Formula & Symmetry & Case & Functional & Paramagnet's gap by DMFT [eV] & Mass enhancement by DMFT & Electronic heat capacity coefficient γ by DMFT, per formula unit [mJ/(mol K²)] & Paramagnet's largest lasting local moment along one axis by DMFT [μB] & Largest instantaneous local moment along one axis by DMFT [μB] \\
\hline
VH$_2$ (vanadium dihydride) & I4/mmm & double counting: fixed, kelvin: 600 & PBEsol+DMFT at 600 K with a fixed double counting, paramagnetic & 0.0 & 1.6 & 6.2 & 0.5 & 1.98 \\
YMgCo$_4$ & F$\bar{4}$3m & double counting: fixed, kelvin: 600 & PBEsol+DMFT at 600 K with a fixed double counting, paramagnetic & 0.0 & 2.1 & 77.5 & 0.6 & 1.53 \\
Li$_2$Sr$_2$Ni$_2$N$_3$ & I4/mmm & double counting: following, kelvin: 600 & PBEsol+DMFT at 600 K, paramagnetic & 0.0 & 1.6 & 28.4 & 0.3 & 1.06 \\
NbCo2Pt & I-4m2 & double counting: fixed, kelvin: 600 & PBEsol+DMFT at 600 K with a fixed double counting, paramagnetic & 0.0 & 1.9 & 32.6 & 0.7 & 1.72 \\